First-principles data

We ran rev-vdW-DF2 on CCHO* → CCO* + H* on Ru(10-15) and found that its C-H distance in the transition state (breaking bond) is 1.59 Å, its magnitude of the transition state's imaginary frequency (rigid slab) is 799 cm-1, its net Bader charge on the adsorbate in the transition state is -1.03 e and its zero-point correction to the forward barrier is -0.17 eV.
When the surface reaction NH* + O* → OH* + N* on the Si-terminated tetragonal WSi2(112) surface is calculated with harmonic transition-state theory on r2SCAN+rVV10//rev-vdW-DF2 (remark: the same calculation in rev-vdW-DF2 missed its lab check on barriers; the surface itself rearranges), the log10 of the forward rate constant in s⁻¹ (200 °C, per site at unit coverages) is 5.6, the log10 of the forward rate constant in s⁻¹ (300 °C, per site at unit coverages) is 6.9 and the log10 of the forward rate constant in s⁻¹ (400 °C, per site at unit coverages) is 7.9.
When gaseous GeCl2(OMe) (name: dichloro(methoxo)germanium) is calculated with binary-encounter-Bethe (BEB) theory on Hartree-Fock orbitals with an ωB97M-V threshold (remark: not checked against measurements), the total electron-impact ionization cross section at 10 eV is 0.0730 Å², the total electron-impact ionization cross section at 12 eV is 0.259 Å², the total electron-impact ionization cross section at 15 eV is 1.36 Å², the total electron-impact ionization cross section at 20 eV is 4.24 Å², the total electron-impact ionization cross section at 30 eV is 8.48 Å² and the total electron-impact ionization cross section at 50 eV is 12.1 Å².
We ran PBEsol ΔSCF on r2SCAN geometries on an interstitial O atom (O(i)) in indium monophosphide (InP) (charge 0, atom: P with 1 O at 1.58 Å and 3 In at 2.53 to 2.55 Å, 1.6 Å from the defect) (remark: such values missed their lab check, which had only other elements; one k-point can split like atoms by about 0.3 eV) and found that its core-level P 2p binding-energy shift (relative to the perfect crystal) is 0.95 eV.